compound  space group  functional  result
PtPd9Nb2  P4/mmm  r2SCAN meta-GGA  imaginary dielectric function ε2 (interband only) at 3 eV 23; imaginary dielectric function ε2 (interband only) at 5 eV 6.0
PtHf2N  Cmcm  r2SCAN meta-GGA  5d-projected electron count per Hf site in the occupied bands 2.7; occupied Hf 5d band center relative to the Fermi level -3.17 eV; 5d-projected electron count per Pt site in the occupied bands 8.9; occupied Pt 5d band center relative to the Fermi level -3.63 eV; 2p-projected electron count per N site in the occupied bands 4.1; occupied N 2p band center relative to the Fermi level -5.39 eV
SnAgBa  P6_3/mmc  r2SCAN meta-GGA  mean Bader charge on barium atoms 1.30 e; mean Bader charge on silver atoms -0.60 e; mean Bader charge on tin atoms -0.70 e
Pt4Ni2TaSc  Pmm2  r2SCAN meta-GGA  size of the spin moment per nickel atom with spin-orbit interaction included 0.49 μB
Y2Ni3IrGe4  P-4m2  r2SCAN meta-GGA  elastic modulus c11 217 GPa; elastic modulus c12 64.6 GPa; elastic modulus c13 120 GPa; elastic modulus c33 218 GPa; elastic modulus c44 76.1 GPa; elastic modulus c66 46.5 GPa
CrTlBr4  C2/c  r2SCAN+U+rVV10  Curie temperature TC 17 K; TMF 52 K; Weiss constant θ 52 K; total magnon bandwidth W_mag 18 meV; spin-wave stiffness coefficient 13 meV Å²; exchange stiffness constant Aex 0.09 pJ/m
Tl2Cu3Se6O18  P-1  r2SCAN meta-GGA  bulk/shear modulus ratio 1.71; vl 3.09 km s⁻¹; speed of sound (transverse waves) 1.77 km s⁻¹; average sound speed v_avg 1.97 km s⁻¹; Debye characteristic temperature 240 K; minimum phonon thermal conductivity 0.62 W/m·K
Rh2SnAs  Pmn21  r2SCAN meta-GGA  calculated SOC-corrected band gap 0.00 eV